crystal & space group & theory & electron spin polarization in an energy window around E$_{F}$ [%] & maximum site-projected spin moment [Bohr magnetons] \\
\hline
GdAu$_{6}$Si$_{2}$ & P4/mmm, no. 123 & r2SCAN & 0.79 & 6.806 \\
PtSn$_{2}$V$_{2}$S$_{10}$ & P-3m1, no. 164 & rev-vdW-DF2 & 72.14 & 1.141 \\